formula; system; functional; remark; result
surface dissociation step SiCl3* + * → SiCl2* + Cl* on Co/Si-terminated CoSi2(110); -; harmonic transition-state theory on r2SCAN+rVV10//rev-vdW-DF2; the same calculation in rev-vdW-DF2 missed its lab check on barriers; "log10(k_1/s⁻¹), forward step, T = 200 °C 11.2; log10(k_1/s⁻¹), forward step, T = 300 °C 11.4; log10(k_1/s⁻¹), forward step, T = 400 °C 11.6; log₁₀(k_−1/s⁻¹), reverse step, per site with θ = 1 for each reacting adsorbate, T = 300 °C 10.5"
the gas-phase dissociative ionization e⁻ + BiPh3 → BiPh2⁺ + Ph + 2 e⁻; -; PBE0-D3(BJ)//ωB97X-D3(BJ); not checked against measurements; thermochemical threshold E_th(0 K) 9.25 eV
a-InGaZnO4 (cooling rate 3 K/ps); "Zn atom (bonded to 5 O; 3.77 Å from the defect) at an O vacancy holding one H (charge -1; as H on metal; the missing O was bonded to 3 In; nearest metals In at 1.6 Å, In at 2.1 Å, In at 2.2 Å, Ga at 2.9 Å and Ga at 3.5 Å)"; DFT (r2SCAN); "such values missed their lab check; a learned potential made the glass; metals trap two of the electrons, and in HSE06 such forms are almost never as stable as charge +1"; "⁶⁷Zn C_Q 21.2 MHz; asymmetry parameter of the nuclear quadrupole interaction 0.67"
tetragonal P42/nmc HfO2 with Sn substituting 37.5% of the cations; σ = 0, single SQS configuration, Hf20Sn12O64; r2SCAN+rVV10; "not checked against measurements; the tetragonal cell is distorted, and is tetragonal only on average"; "shortest pseudocubic lattice parameter 5.034 Å; intermediate edge length of the pseudocubic cell 5.081 Å; long-axis lattice parameter of the pseudocubic cell 5.284 Å"
zinc-blende SiGe; boron–oxygen complex (B_{Si}–O_{i}), an ordered alloy, charge -1, atom: O with 1 Si at 1.60 Å and 1 Ge at 1.81 Å, part of the defect; HSE06 ΔSCF on r2SCAN geometries; "such values missed their lab check; one k-point can split like atoms by about 0.3 eV"; O 1s XPS chemical shift vs. interstitial O (q = 0) -0.38 eV
pristine amorphous HfO2; "HfCl4 adsorbed on a full inhibitor layer of (dimethylamino)trimethylsilane (bound by SiMe3(NMe2) → SiC3H9* + C2H6N*; 0.8 per nm²), 1.19 nm² periodic slab model"; transition-state theory on rev-vdW-DF2//r2SCAN+rVV10; "not checked against measurements; one patch of a glass that a learned potential made; with estimated vibrations"; "Arrhenius activation energy E_a,des for desorption of the intact molecule, T = 250 °C 2.50 eV; log10 of the rate coefficient for molecular desorption in s⁻¹ at 150 °C -12.7; log10 of the rate coefficient for molecular desorption in s⁻¹ at 250 °C -7.0; log10 of the rate coefficient for molecular desorption in s⁻¹ at 350 °C -3.2"
isolated neutral O–Fe atom pair; lowest electronic state found, unrestricted calculation; scalar-relativistic Hartree-Fock; unlike r2SCAN's; "net number of unpaired electrons at 0.45 Å 4; net number of unpaired electrons at 0.9 Å 2; net number of unpaired electrons at 1 Å 4"
isolated neutral Nb–Au atom pair; lowest-energy electronic solution found, vs. two non-interacting atoms; scalar-relativistic LDA; not checked against measurements; "interatomic potential at 0.8 Å 687.6 eV; interatomic potential at 0.9 Å 412.0 eV; interatomic potential at 1 Å 251.3 eV; interatomic potential at 1.1 Å 155.7 eV; interatomic potential at 1.2 Å 97.34 eV; interatomic potential at 1.3 Å 61.02 eV"